First-principles data

ordered Hf0.5Zr0.5O2 (Pc), Va_{O}-Al_{Hf} associate, polar orthorhombic phase, Hf and Zr in alternate (001) planes, charge 0, spin 1/2, on the O site with 2 Hf and 2 Zr at a mean 2.19 Å, about C1 symmetry, nucleus: Zr with 6 O at 2.03 to 2.26 Å, 3.52 Å from the atom with the most spin
functional: HSE06
remark: hardly checked against measurements for such a metal; the orbital term is left out, and may be large; the isotropic part lacks core polarization
axial hyperfine parameter b of ⁹¹Zr (defined by A∥ = a + 2b): -12.9 MHz